First-principles data

A15 niobium-germanium (space group Pm3̄n), Li-on-Ge substitution (Li_Ge), 12.5% Li by TM (remark: doubtful: the average over energy may be far from the value at the Fermi level itself, and can even change the other way) -> mean density of states in a window of roughly ±0.4 eV centred on EF 1.117 states/eV per atom